Calculated properties

compound, space group, case, theory, remark, result
cyclic surface species [C(CH(CH₃)₂)CH₂CH₂CH(CH₃)CHCH] on Ru(0001), -, -, optB88-vdW//rev-vdW-DF2, the same calculation in rev-vdW-DF2 missed its lab check, formation energy w.r.t. CH₄(g) + H₂(g) 5.78 eV
monoclinic ordered Hf₀.₅Zr₀.₅O₂, Pc, "O-site vacancy, an ordered alloy, in its lowest form at each charge", HSE, not checked against measurements, "relaxation volume of the defect with charge +1, electron chemical potential at the VBM -1.0 Å³; V_rel (q = +1, EF = CBM) 0.8 Å³"
4H-carborundum, P6₃mc, "N substituting for C paired with H at an interstitial site, on the quasi-cubic site of C, net spin 1 μB at charge +1 and 0 μB at charge 0", r²SCAN, "one charge is never the lowest (negative U); the carrier changes its orbital on the way; from an extrapolated curve; such barriers missed their lab check, and real ones can be far lower", "classical activation energy for hole capture at charge 0, from the CC diagram 0.12 eV"
a-InGaZnO (In:Ga:Zn = 5:1:6), -, "Ga atom (neighbours O at 1.82, 1.83, 1.87 and 1.89 Å; nearest metal Zn at 2.93 Å), defect-free, quenched sample 1", LAK ΔSCF on r²SCAN geometries, not checked against measurements; a learned potential made the glass, Ga 2p XPS binding energy shift vs. the mean over Ga atoms in the defect-free film 0.18 eV
monoclinic (P21/c) HfO₂ with Al on 3.12% and Gd on 3.12% of cation sites and compensating vacancies on 1.56% of O sites, -, "stress-free, one quasi-random Hf30AlGdO63 cell", r²SCAN+rVV10, -, effective coordination number around Al 4.9; average length of bonds to Al 1.905 Å; effective coordination number around Hf 6.6; average length of bonds to Hf 2.123 Å; effective coordination number around Gd 6.7; average length of bonds to Gd 2.279 Å
"In–Bi pair (neutral atoms, isolated)", -, "lowest electronic state found, positive if the Bi end is positive", scalar-relativistic r²SCAN, -, dipole moment with the atoms 0.4 Å apart -1.39 D; dipole moment with the atoms 0.45 Å apart 3.65 D; dipole moment with the atoms 0.5 Å apart 3.23 D; dipole moment with the atoms 0.6 Å apart 1.40 D; dipole moment with the atoms 0.7 Å apart 0.56 D; dipole moment with the atoms 0.8 Å apart 1.44 D
Ce-doped polar orthorhombic Hf₀.₅Zr₀.₅O₂ (Pca2₁) with Ce on 9.38% of cation sites, -, "stress-free, one quasi-random Zr15Hf14Ce3O64 cell, single domain, axis 1 the long one and 3 along the polarization as counted from fluorite", DFT-LDA, not checked against measurements, "piezoelectric coefficient d33 -3.6 pm/V; piezoelectric coefficient d31 -0.4 pm/V; piezoelectric coefficient d32 -2.0 pm/V; piezoelectric coefficient d15 -1.0 pm/V; piezoelectric coefficient d24 9.0 pm/V; d33,f piezo coefficient of a clamped thin film (c-axis direction) -4.56 pm/V"
SiCl4 adsorbed on amorphous Si3N4 with 4.3 NH2 and 4.3 NH per nm², -, "coverage 0.86 per nm², intact", r²SCAN+rVV10, "one small patch, and a learned potential made the glass; the surface is metastable, as it has a lower form; a bond of the surface opens", "shortest bond from adsorbate Si to surface N 1.72 Å; N-H(surf)···Cl hydrogen bond length (shortest, H···Cl) 2.38 Å; maximum adsorption-induced Si–Cl bond length change 0.350 Å"